Computed values

monoclinic silver bismuth selenide (Ag₃BiSe₄) [Pc] by DFT-HSE06 → D(E) averaged from about 0.4 eV below to about 0.4 eV above E_F 0.477 states/eV per atom
hexagonal AsHfSbZr [P6₃mc] by DFT-r2SCAN → D(E) averaged from about 0.4 eV below to about 0.4 eV above E_F 0.287 states/eV per atom, energy relative to the P-6m2 ordering -1.009 meV per atom